Simulation summary

1. ScAg₂Sn (#123), (1 1 1) facet: DFT-r2SCAN specific surface energy 0.89 J m⁻²
2. ordered ZnSe₀.₅S₀.₅ (#122), (0 0 1) facet: DFT-r2SCAN specific surface energy 0.68 J m⁻²
3. ordered Hf₀.₇₅Zr₀.₂₅O₂ (#1), (1̄ 1 1) facet: r2SCAN+rVV10 specific surface energy 1.66 J m⁻²
4. Ca5In2Sb6 (Pbam), (010) surface: DFT-r2SCAN (remark: may be polar) specific surface energy 0.67 J m⁻²
5. Sb₂OF₈ (#13), (0 1 1) facet: r2SCAN+rVV10 specific surface energy 0.16 J m⁻²
6. LaTiBi₃ (#57), (0 1 0) facet: r2SCAN+rVV10 specific surface energy 0.77 J m⁻²
7. Sr₂GeS₄ (#11), (1 1 2̄) facet: DFT-r2SCAN specific surface energy 0.40 J m⁻²
8. TiZnAl₂ (#123), (1 0 0) facet: r2SCAN+rVV10 specific surface energy 2.02 J m⁻²
9. Cu₂ZnSiSeS₃ (#1), (0 1 1) facet: DFT-r2SCAN specific surface energy 0.49 J m⁻²
10. Ca₃Ag₃In₈ (#71), (0 0 1) facet: DFT-r2SCAN specific surface energy 0.73 J m⁻²
11. CuNi₂O₄ (#12), (0 0 1) facet: DFT-r2SCAN specific surface energy 0.80 J m⁻²
12. TlHoTe2 (R-3m), (0001) surface: r2SCAN+rVV10 (remark: may be polar) specific surface energy 0.72 J m⁻²
13. CaSbO₃ (#146), (0001) facet: DFT-r2SCAN (remark: may be polar) specific surface energy 0.67 J m⁻²
14. epsilon-NiIn (P6/mmm), (20-21) surface, no spin: DFT-r2SCAN specific surface energy 1.33 J m⁻²
15. ZrTi7O16 (P1), (1-10) surface: DFT-r2SCAN specific surface energy 1.10 J m⁻²
16. Ca₂TaMoO₆ (#14), (1 1 0) facet: DFT-r2SCAN specific surface energy 1.47 J m⁻²